Computed values

When the (001) face of Ag2 Ba1 S4 Sn1 [I222] (4.2 Å film) is calculated with HSE06@PBE, the theoretical band gap is 3.02 eV. Experimentally, bulk Ag2 Ba1 S4 Sn1 (orthorhombic, I222) has a band gap of 1.88 eV (single crystal).